{"compound": "monoclinic AlInS2O", "space_group": "C2, No. 5", "method": "RPBE+D3", "remark": "doubtful: it includes the strain energy of another functional's geometry", "InAlO3–InAlS3 mixing energy (R32 endmembers as reference) [meV/atom]": 92.67}